Ac₂O₂(CN₂) [#64] by DD-r2SCANH with spin-orbit coupling → calculated VBM–CBM gap 6.17 eV
Co₃Rh [#12], spin polarization neglected by r2SCAN → calculated VBM–CBM gap 0.00 eV
Hf₂Zr₇N₁₀ [#166] by r2SCAN → calculated VBM–CBM gap 0.00 eV
MgSc₄HfN₆ [#12] by HSE06 → calculated VBM–CBM gap 1.24 eV